DFT results

beta-MoMgO4 (C2/m, No. 12), P substitutional on O (site 1 of 5), substitution level 1/32 / HSE06 / substitution energy: 7.3 eV
Mn3Nb2Ge (R-3m, No. 166), neutral missing Ge atom, 24 atoms per supercell / HSE06 (remark: doubtful) / total spin magnetic moment of the cell: 34.85 μB